{"compound": "NiB", "space_group": "C2/c, No. 15", "method": "r²SCAN", "lattice parameter along the a axis [Å]": 4.154, "unit-cell parameter b [Å]": 4.154, "lattice parameter c [Å]": 7.621}
{"compound": "TaAg", "space_group": "Pm-3m, No. 221", "method": "LDA", "mean atomic volume [Å3/atom]": 16.8}
{"compound": "CrPd4(110) slab", "space_group": "I4/m, No. 87", "system": "8.6 Å thin film", "method": "HSE06", "remark": "not the ground state; doubtful: it includes the strain energy of another functional's geometry", "surface energy σ [J m-2]": 1.53}
{"compound": "Ni3Cu2Ga(10-10) slab", "space_group": "P-3m1, No. 164", "system": "10.3 Å thin film", "method": "HSE12s", "calculated VBM–CBM gap [eV]": 0.00}
{"compound": "MgCoCrS4", "space_group": "Imma", "system": "Bi substituting for S (next to 2 Co, 1 Cr and 1 Mg), 1 in 16", "method": "SevenNet-l3i5 (machine-learned potential)", "substitutional energy [eV]": 1.56}
{"compound": "B4PAsSb2", "space_group": "I-42m, No. 121", "system": "substitutional tellurium on the antimony site, 1 in every 8 substituted", "method": "r²SCAN", "lattice parameter along the a axis [Å]": 4.959, "lattice parameter c [Å]": 9.927, "doped-site bond distance d_avg, averaged over the 4 nearest neighbours [Å]": 2.256, "relative change in mean atomic volume [%]": 0.047}
{"compound": "Au2SbTe", "space_group": "R-3m, No. 166", "method": "r²SCAN", "formation energy from the elements [eV atom⁻¹]": -0.03}
{"compound": "ScCuSe2", "space_group": "P-3m1, No. 164", "method": "MACE-MPA-0 (machine-learned potential)", "mean atomic volume [Å3/atom]": 19.7}